cubic NaCu₃Ge₄O₁₂ in Im3̄, cubic
functional: DFT-r2SCAN
density: 6.26 g/cm³
energy above competing phases: 60 meV/atom
cohesive energy: 4.55 eV/atom
states at Fermi level: 0.70 per eV per atom

trigonal BiV₂Te₃I in P3m1, trigonal
functional: r²SCAN+D4
shear modulus: 17 GPa
Young's modulus: 43 GPa

hexagonal LiIrAsP in P6₃mc, hexagonal
functional: DFT-r2SCAN
net magnetic moment: 0.00 μB/atom

monoclinic BiV₃O₉ in C2/m, monoclinic
functional: DFT-r2SCAN
volume: 12.8 Å³/atom

hexagonal Ta₂Ga₂C (0001) surface in P6₃/mmc, hexagonal
functional: r²SCAN+rVV10
surface energy: 1.95 J/m2

tetragonal HfTa₂Ga₄ (101) surface in I4/mmm, tetragonal
functional: DFT-r2SCAN
surface energy: 1.63 J/m2

monoclinic CaY₄W₂O₁₂ in C2/m, monoclinic, neutral W vacancy (V_{W})
functional: DFT-r2SCAN
change of the net moment by a vacancy: 0.00 μB

CaRhGe3 in Pm-3n
functional: DFT-r2SCAN
volume: 18.3 Å³/atom